When Ag₂ReMoO₆ (R-3) is calculated with MACE-MPA-0 (machine-learned potential), the bulk modulus is 150 GPa.
We ran PBEsol on Cd₂SnSe₃ (P-3m1) and found that its mean atomic volume is 24 Å3/atom.
When InGaPAs (Pmm2) is calculated with MACE-MPA-0+D3(BJ) (machine-learned potential), the mean atomic volume is 24 Å3/atom.
We ran PET-OMat-S+D3(BJ) (machine-learned potential) on Mg₃SeTe₂ (P3m1) (remark: without LO-TO splitting) and found that its highest-frequency Γ mode without LO–TO splitting is 318 1/cm.
We ran PBEsol on Co₂Pd (P4/mmm) and found that its density of states within about 0.2 eV of the Fermi energy is 1.711 states/eV per atom, its avg. Fermi velocity vF is 2.339 10⁵ m/s, its near-EF spin polarization is -83.91 % and its maximum atom-resolved spin moment is 1.963 μ_B.
When MgPbZnS₃ (P3m1) (using the MgCdZnS₃ cell parameters) is calculated with PBEsol, the ⟨dNN⟩ is 2.547 Å and the average Pb-site bond length (6 nearest neighbors) is 2.820 Å.
When WGeSi (I4mm) is calculated with SevenNet-l3i5 (machine-learned potential), the ΔEf is -0.1 eV per atom.
We ran PET-OMat-S (machine-learned potential) on LiCa4GaAs4 (Cm) and found that its shear modulus (VRH average) is 25.09 GPa and its aggregate Young's modulus Y (VRH) is 62.58 GPa.
When PbHgS₂ (P3m1) is calculated with rev-vdW-DF2, the calculated energy gap is 0.6 eV.
We ran PBEsol on RuPd2NiSi4 (Pm) and found that its a is 5.597 Å, its unit-cell parameter b is 3.123 Å, its c-axis length is 6.175 Å, its density is 7.460 g/cm^3, its ⟨dNN⟩ is 2.370 Å and its interaxial angle β in the conventional cell is 90.48 deg.
We ran PBE on Cd₆Te₅Se (P31m) (biaxially strained by +1.6% in the (0001) plane) and found that its reciprocal of the direction-averaged inverse hole effective mass is 0.139 mₑ, its energy relative to the unstrained structure is 3.212 meV atom⁻¹ and its average in-plane stress (tensile positive) is 1.019 GPa.
When CoNiB2 (Amm2) (-3% biaxial strain in the (001) plane) is calculated with PET-MAD-S 1.6 (machine-learned potential), the energy relative to the unstrained structure is 18.80 meV atom⁻¹ and the average in-plane stress (tensile positive) is -13.52 GPa.